Computed values

1. hafnium molybdenum oxide HfMoO<sub>5</sub> (Pm), +3% biaxial strain parallel to (001): PBE volume 14.7 Å³ per atom